Simulation summary

Ca(N$_{3}$)$_{2}$ (calcium azide) in No. 70, temperature: 300, grain: 50, mass of: Ca, mass: 87.6; Boltzmann equation in r2SCAN, with Ca's mass set to 87.6; orientationally averaged lattice thermal conductivity κ$_{lat}$ with boundary scattering in 50 nm grains and the mass of one element changed (r²SCAN-BTE, T = 300 K): 1.72 W m-1 K-1